Computed values

| Compound | Case | Functional | Remark | Length of the shortest silicon–oxygen bond [angstrom] | d_max(Si–O) [angstrom] | Length of the Si-O bond to the adsorbed species [angstrom] |
|---|---|---|---|---|---|---|
| a-SiO₂ (4.1 Si-CH₃/nm²) | surface Si atom (bonded to 4 O, and to O of the adsorbate; 3.3 Å below the adsorbate-free surface's top heavy atom) beside intact adsorbed Hf(OMe)4, coverage 0.69 × 10¹⁴ cm⁻² | r2SCAN+rVV10 | one small patch, and a learned potential made the glass | 1.64 | 1.82 | 1.80 |